Simulation summary

Within r²SCAN, the (010) surface of YTi2O5 (space group Pmmn) (ending in O over Ti) is found to have a surface relaxation Δz of the outer O atoms (relative to the slab center, outward positive) of 0.11 Å.

Within r²SCAN, the (0001) surface of La11Mn3C18 (space group R-3) (ending in La over La9Mn3C18, from the bulk band edges) is found to have a valence band maximum below the vacuum level of 3.14 eV.

Within HSE06, N incorporated on the O sublattice complexed with Zn incorporated on the Ga sublattice in beta-Ga<sub>2</sub>O<sub>3</sub> (space group C2/m) (remark: N_O–Zn_Ga(+6) is lower with its parts further apart; N_O–Zn_Ga(+6) may not be converged) is found to have a binding energy (positive if bound) for Fermi level at the host's own trapped hole's level of 1.28 eV.

Interstitial H in Li5AlO4 (space group Pbca) (in the growth that favours it most) was studied in r2SCAN with HSE06 band edges, where its E<sub>form</sub> (E<sub>F</sub> at midgap) equals 1.46 eV.

Within r2SCAN+rVV10, C<sub>6</sub>H<sub>8</sub>MnO<sub>4</sub>S<sub>2</sub> (space group P2<sub>1</sub>2<sub>1</sub>2) is found to have an exfoliation energy of 19.2 meV/Å^2, an E<sub>exf</sub> of 23 meV per atom, a monolayer ionization potential of 3.35 eV and a single-layer electron affinity of 0.32 eV.

Within HSE06, the (010) surface of Ca2PdO4 (space group Pbam) (ending in Ca over O, from the bulk band edges) is found to have an E<sub>vac</sub> − E<sub>CBM</sub> of 3.11 eV.

Within HSE06, the (20-1) facet of Ag<sub>2</sub>PdP<sub>2</sub>O<sub>7</sub> (space group C2/c) (terminated by a half-occupied layer of PdO<sub>2</sub> over O, from the bulk band edges) is found to have an E<sub>vac</sub> − E<sub>CBM</sub> of 4.94 eV.

Within r²SCAN, the (01-12) facet of barium calcium vanadium oxide BaCa<sub>2</sub>V<sub>2</sub>O<sub>8</sub> (space group R-3) (terminated by O over Ca, O and V) is found to have a surface relaxation Δz of the outer O atoms (relative to the slab center, outward positive) of 0.19 Å.

Within r2SCAN+rVV10 with HSE06 band edges, Mn incorporated on the In sublattice in Ag<sub>2</sub>In<sub>2</sub>Te<sub>3</sub>S (space group C2) is found to have a no. of unpaired electrons for defect charge 0 of 4 and a no. of unpaired electrons for defect charge -1 of 5.

The (100) surface of CaCu4P2 (space group P42/mnm) (ending in half a plane of Ca over Cu) was studied in r²SCAN, where its half the trace of the surface stress tensor (tensile positive) equals -0.1 N/m.

Within r2SCAN with HSE06 band edges, a Sn interstitial in hafnium tin oxide Hf<sub>3</sub>SnO<sub>8</sub> (space group P2) (at the chemical potential limit most favorable to the defect) (remark: further charges may be stable) is found to have a charge-state +4 formation energy (E<sub>F</sub> at the VB maximum) of -7.96 eV, a charge-state +3 formation energy (E<sub>F</sub> at the VB maximum) of -4.18 eV, a charge-state +2 formation energy (E<sub>F</sub> at the VB maximum) of -1.32 eV, a charge-state +1 formation energy (E<sub>F</sub> at the VB maximum) of 3.21 eV and a charge-state 0 formation energy (E<sub>F</sub> at the VB maximum) of 7.05 eV.

The (0001) facet of La<sub>2</sub>Cu<sub>2</sub>GeSi (space group P-6m2) (terminated by a half-occupied layer of La over CuSi) was studied in r²SCAN, where its WF equals 1.77 eV.

Within r2SCAN with HSE06 band edges, H in an interstitial position in Ge<sub>7</sub>Si<sub>9</sub> (space group Pm) is found to have a (1+/1-) thermodynamic transition level above the valence band edge of 0.49 eV and a (1+/1-) thermodynamic transition level below the conduction band edge of 0.50 eV.

Within r2SCAN+rVV10, the (10-1) facet of C<sub>22</sub>H<sub>18</sub>CuN<sub>10</sub>O<sub>14</sub>S<sub>4</sub> (space group P-1) (terminated by 2 H (out of OH<sub>2</sub>) over S, C, O (out of OH<sub>2</sub>) and C) is found to have a half the trace of the surface stress tensor (tensile positive) of 0.0 N/m.

the Ba-Sr-Ir compound BaSrIr (space group P2<sub>1</sub>/m) was studied in r2SCAN+rVV10, where its exfoliation energy equals 41.1 meV/Å^2, its E<sub>exf</sub> equals 187 meV per atom, its exfoliation energy E<sub>exf</sub> referenced to a more stable stacking sequence equals 42.2 meV/Å^2, its Fermi-level DOS of the isolated layer equals 0.54 per eV per atom and its work function W of the 2D sheet equals 2.57 eV.

The (10-10) facet of barium yttrium titanium oxide Ba<sub>6</sub>Y<sub>2</sub>Ti<sub>4</sub>O<sub>17</sub> (space group P6<sub>3</sub>/mmc) (terminated by Ba<sub>2</sub>O<sub>4</sub> (out of Ba<sub>4</sub>Ti<sub>4</sub>O<sub>6</sub>) over 2 O, Ba<sub>2</sub>Ti<sub>4</sub>O<sub>2</sub> (out of Ba<sub>4</sub>Ti<sub>4</sub>O<sub>6</sub>) and 8 O, from the bulk band edges) was studied in r²SCAN, where its valence band maximum below the vacuum level equals 5.76 eV.

N incorporated on the S sublattice in Tl<sub>4</sub>SiS<sub>4</sub> (space group Cc) (Wyckoff site 4a, x = 0.47, y = 0.06, z = 0.62) was studied in r2SCAN+rVV10 with HSE06 band edges (remark: further charges may be stable), where its (1+/1-) thermodynamic transition level above the valence band edge equals 0.49 eV and its (1+/1-) thermodynamic transition level below the conduction band edge equals 1.95 eV.

The (100) surface of CoPt7 (space group Fm-3m) (ending in CoPt3 over 4 Pt) was studied in r²SCAN, where its WF equals 5.44 eV.

The (210) facet of Mg<sub>3</sub>NF<sub>3</sub> (space group Pm-3m) (terminated by Mg<sub>2</sub>NF over MgF<sub>2</sub>, from the bulk band edges) was studied in r²SCAN, where its valence band maximum below the vacuum level equals 5.18 eV.

Within r²SCAN, the (100) surface of Sc2GeS4 (space group Pnma) (ending in S over Ge) is found to have a computed E<sub>gap</sub> at the surface of 1.37 eV.

The Ca vacancy in strontium calcium selenide SrCaSe<sub>2</sub> (space group P4/nmm) was studied in r2SCAN+rVV10 with HSE06 band edges, where its (1-/2-) thermodynamic transition level above the valence band edge equals 1.03 eV and its (1-/2-) thermodynamic transition level below the conduction band edge equals 1.96 eV.

Within DD-RSH-CAM, H in an interstitial position in indium aluminum oxide InAlO<sub>3</sub> (space group P6<sub>3</sub>/mmc) is found to have a (1+/1-) thermodynamic transition level above the valence band edge of 4.93 eV and a (1+/1-) thermodynamic transition level below the conduction band edge of 0.62 eV.

A chemically disordered alloy of Zn<sub>0.75</sub>Mg<sub>0.25</sub>WO<sub>4</sub> (space group P2/c) was studied in r²SCAN, where its mixing energy per atom (ΔE<sub>mix</sub>) equals -0.2 meV per atom, its regular-solution interaction parameter equals -0.006 eV per shared site, its density equals 7.66 g cm⁻³ and its departure of the cell volume from Vegard's law (positive if larger) equals 0.0 %.

A chemically disordered alloy of Cr<sub>0.75</sub>Nb<sub>0.25</sub> (space group Im-3m) was studied in r²SCAN, where its formation enthalpy equals 0.16 eV per atom.